DFT results

Zn solute atom in the Σ9 (114)/[1-10] symmetric tilt GB of face-centred cubic Cu, 1.08 nm² per solute atom; r2SCAN (remark: only its sign was checked against measurements); free-surface minus interface segregation energy per solute atom (Rice-Wang, negative = embrittling), with the most stable site on either fracture surface -0.22 eV; change in the Griffith work of interfacial separation due to the solute (most stable site on either fracture surface) -0.03 J/m2
grain-boundary Ca in bcc Mo, S3 (111)[1-10] symmetric tilt boundary, 0.69 nm² per solute atom; PBEsol (remark: only its sign in r2SCAN was checked against measurements); free-surface minus interface segregation energy per solute atom (Rice-Wang, negative = embrittling), with the most stable site on either fracture surface -3.31 eV